Calculated properties

formula & symmetry & case & theory & remark & result \\
\hline
4H-SiC & P63mc & Al on Si's site next to vanadium (V, which isn't a vacancy) on Si's site, 4H polytype, charge -1, spin 1/2, on the hexagonal site of Si and the quasi-cubic site of Si, about Cs symmetry, nucleus: C with 3 Si at 1.87 Å and 1 V at 1.97 Å, 1.97 Å from the atom with the most spin, mean of 2 alike & r2SCAN on HSE06 geometries & in a test radical the isotropic part was over 25% off the all-electron value & isotropic ¹³C hyperfine coupling constant -15.1 MHz; b(¹³C) (where A∥ = a + 2b) 0.83 MHz \\
gaseous Sn(OEt) & - & name: ethoxotin & G0W0@ωB97X-D3(BJ)//ωB97X-D3(BJ) & not checked against measurements & binding energy of occupied level 1, counted from the highest, with levels of like energy grouped 6.7 eV; binding energy of occupied level 2, counted from the highest, with levels of like energy grouped 9.9 eV; binding energy of occupied level 3, counted from the highest, with levels of like energy grouped 10.2 eV; binding energy of occupied level 4, counted from the highest, with levels of like energy grouped 10.2 eV; binding energy of occupied level 5, counted from the highest, with levels of like energy grouped 11.9 eV; binding energy of occupied level 6, counted from the highest, with levels of like energy grouped 12.4 eV \\
the gas-phase silylation Ni(dmap)2 + Si2H6 → Ni(SiH3)(dmap) + SiH3OCH(CH2N(CH3)2)(CH3) & - & dmap: 1-dimethylamino-2-propoxide & transition-state theory with Eckart tunneling on PW6B95-D3(BJ)//ωB97X-D3(BJ) & not checked against measurements; part of the path wasn't followed, so the barrier may be higher; needs a change of spin, so may be far slower; another path, which needs no crossing of spins, may set the rate & log10 of the high-pressure-limit rate constant (cm³ molecule⁻¹ s⁻¹) for the triplet pathway at 100 °C -16.9; log10 of the high-pressure-limit rate constant (cm³ molecule⁻¹ s⁻¹) for the triplet pathway at 200 °C -16.5; log10 of the high-pressure-limit rate constant (cm³ molecule⁻¹ s⁻¹) for the triplet pathway at 300 °C -16.2; log10 of the high-pressure-limit rate constant (cm³ molecule⁻¹ s⁻¹) for the triplet pathway at 400 °C -15.9 \\
vapor-phase ligand metathesis of AlH$_{2}$(CH$_{3}$) with BH$_{3}$ giving AlH$_{3}$ and BH$_{2}$CH$_{3}$ & - & - & collision-limit rate theory on PBE0-D3(BJ)//ωB97X-D3(BJ) & not checked against measurements; no saddle was found, and the real rate may be far lower; the pair may be trapped as a complex & log10 rate constant (upper bound, cm3 molecule-1 s-1, 100 °C, high-P limit) -9.2; log10 rate constant (upper bound, cm3 molecule-1 s-1, 200 °C, high-P limit) -9.1; log10 rate constant (upper bound, cm3 molecule-1 s-1, 300 °C, high-P limit) -9.1; log10 rate constant (upper bound, cm3 molecule-1 s-1, 400 °C, high-P limit) -9.1 \\
Cu & Fm-3m & Zr-F pair (Zr on Cu's site and F on Cu's site), 108-site supercell, 4.49 Å apart, on lattice sites 4.37 Å apart, sharing 1 host neighbour & r2SCAN & - & change in relaxation volume upon pair formation 0.3 Å^3; maximum displacement d$_{max}$ of the host atoms 0.12 Å; QTAIM atomic charge q(Zr) 1.51 e; minimum Zr-Cu distance 2.62 Å; off-center displacement of Zr 0.01 Å; QTAIM atomic charge q(F) -0.75 e \\
wet-etch step in which aqueous F⁻ breaks the Si-Ge bond of the SiGe cluster model SiH$_{2}$(GeH$_{3}$)-GeH$_{3}$ & - & +1 explicit H2O, [etchant] = 1 M, associative route & ωB97M-V/C-PCM//B3LYP-D4 & this method missed its lab check; no saddle was found, so a constrained structure stands in for it; with so few waters the separated reactants lie too high, so the etchant seems too reactive & Gibbs free energy of TS2 (Si–Ge bond cleavage) relative to the separated reactants at 25 °C 19.3 kJ/mol; G$_{rel}$ of the 3rd TS (Si-O bond-forming step, T = 25 °C, zero at separated reactants) 27.0 kJ/mol \\
ordered Hf$_{0.5}$Zr$_{0.5}$O$_{2}$ & No. 7 & O-site vacancy complexed with substitutional Sc on the Hf site, O site, CN = 2 Hf + 2 Zr, ⟨d⟩ = 2.19 Å, M = 0 μB (q = -1) and 1 μB (q = -2) & DD-r2SCAN + one-dimensional multiphonon theory with HSE06 coupling & the pair isn't bound at some charges; from an extrapolated curve; such values missed their lab check badly, and real capture can be far faster & electron-capture cross section of the -1 charge state at 300 K, direct multiphonon process 4.6e-16 cm² \\
amorphous Ga-Zn-O with Ga:Zn = 5:1 & - & H atom (neighbours Ga at 1.56 Å (which has 3 O); nearest O at 2.35 and 2.59 Å) at interstitial H (charge -1; as H on metal; nearest metals Ga at 1.6 Å, Ga at 2.6 Å, Ga at 2.7 Å, Ga at 2.8 Å and Zn at 2.9 Å) & LAK on r2SCAN geometries & such values missed their lab check, which had only other elements; a learned potential made the glass; usually not the lowest form at this charge & ²H C_Q 0.074 MHz; asymmetry parameter of the nuclear quadrupole interaction 0.06 \\